Computed values

Task: estimate the DFT-r2SCAN result for InAlN2 (Pna21).
Answer: bulk modulus 174 GPa

Q: What does DFT-r2SCAN give for TiCrC2 (R-3m)?
A: The formation energy is -0.42 eV per atom.